Simulation summary

Compound  Space group  Method  Remark  Result
tetragonal Hf2FeNi9  P4/mmm  r²SCAN  -  C11 297 GPa; C12 153 GPa; C13 156 GPa; C33 292 GPa; C44 126 GPa; C66 122 GPa
orthorhombic La3IrAu  Cmcm  r²SCAN  elastically unstable  C11 89.3 GPa; C12 48.0 GPa; C13 39.4 GPa; C22 59.1 GPa; C23 40.5 GPa; C33 84.5 GPa